Calculated properties

C$_2$KNiO$_6$ (R-3, rhombohedral) | r2SCAN+U | μ$_{0M}$ 0.096 T | spin polarisation at the Fermi level 100 %
Co5Pt (Cmmm) | r2SCAN | unsigned on-site spin magnetic moment (Co, w/ SOC) 2.02 Bohr magnetons | unsigned on-site spin magnetic moment (Pt, w/ SOC) 0.37 Bohr magnetons | net spin moment μ$_S$ from a spin-orbit calculation 9.90 μB per formula unit
Mg3Ni6Ga2 (Im-3m) | r2SCAN | ε$_2$ at 0.5 eV excluding the intraband (Drude) term 64 | ε$_2$ at 0.75 eV excluding the intraband (Drude) term 53 | ε$_2$ at 1 eV excluding the intraband (Drude) term 43 | ε$_2$ at 1.25 eV excluding the intraband (Drude) term 31 | ε$_2$ at 1.5 eV excluding the intraband (Drude) term 30 | ε$_2$ at 2 eV excluding the intraband (Drude) term 17
Al$_3$BTa$_3$ (Fd-3m, cubic) | r2SCAN | free-carrier plasma energy without interband screening 2.30 eV | lowest plasmon frequency 19.70 eV | solar absorptance of an opaque sample 44 % | visible light transmission (VLT) through a 10 nm film 21 % | average interband dielectric loss factor ε″ over the 800–2500 nm band 44
AlGeV$_6$ (Pm-3, cubic) | r2SCAN | 3d-projected electron count per V site in the occupied bands 4.0 | band center ε_3d − E$_F$ of occupied V states -1.44 eV | 3p-projected electron count per Al site in the occupied bands 2.6 | band center ε_3p − E$_F$ of occupied Al states -2.61 eV | 4s-projected electron count per Ge site in the occupied bands 1.3 | band center ε_4s − E$_F$ of occupied Ge states -9.58 eV
Ga$_3$RuSc$_3$ (C2/m, monoclinic) | r2SCAN | 4p-projected electron count per Ga site in the occupied bands 2.4 | band center ε_4p − E$_F$ of occupied Ga states -2.48 eV
C$_{12}$H$_{32}$CaO$_{19}$ (C2, monoclinic) | r2SCAN+rVV10 shifted to the HSE06 gap | refractive index n for 589 nm light polarised at 5° to the c axis 1.55 | refractive index n along [010] at λ = 589 nm 1.57 | n(589 nm) nearly ⊥ bc 1.60
CaZr2Pd3 (P4/mmm) | r2SCAN | d$_{NN}$(Zr–Pd) 2.76 angstrom | d$_{NN}$(Ca–Pd) 3.25 angstrom
BaBi$_3$Cu (Pmn2$_1$, orthorhombic) | r2SCAN+rVV10 | free-carrier plasma energy without interband screening 3.80 eV | minimum unscreened plasma energy over polarizations 3.38 eV | lowest plasmon frequency 11.00 eV | −ε$_1$/ε$_2$ at 633 nm 0.39 | solar absorptance of an opaque sample 38 % | visible light transmission (VLT) through a 10 nm film 29 %
K$_3$NaO$_6$Se$_2$ (P-3m1, trigonal) | r2SCAN | formation energy from the elements -1.6 eV per atom
AlEr (Pbcm, orthorhombic) | r2SCAN | plasma energy 2.40 eV | √⟨v_F²⟩ 2.91 ×10⁵ m/s | ρ$_0$ × λ 27.3 ×10⁻¹⁶ Ω m² | minimum plasma energy ħω_p 1.78 eV | largest principal plasma frequency 3.06 eV | best-axis ρλ 17.9 ×10⁻¹⁶ Ω m²
BCoLiO$_3$ (P-1, triclinic) | r2SCAN+U | mean Bader atomic volume of lithium 2.9 Å³ | mean Bader atomic volume of cobalt 10.5 Å³ | mean Bader atomic volume of boron 1.5 Å³ | mean Bader atomic volume of oxygen 14.4 Å³